DFT results

PH₃ on H-terminated Ge(110), all top-layer Ge dangling bonds capped by H, coverage 0.74 × 10¹⁴ cm⁻², molecular state by r2SCAN+rVV10 => shortest adsorbate-surface P(ads)···H(surf) contact (non-bonded) 3.03 Å, largest Δr(P–H) upon adsorption 0.001 Å